Computed values

formula & symmetry & theory & bulk modulus B_0 [GPa] \\
\hline
La5Ge4 & C2/m, no. 12 & PET-OMAD-S (machine-learned potential) & 53 \\
TaAu3 & Pmmn, no. 59 & DFT-PBEsol & 206 \\
Cr2Ge4SeTe5 & C2/m, no. 12 & SevenNet-0 (machine-learned potential) & 46 \\
LiSc4Ru2 & R-3m, no. 166 & HISS & 96 \\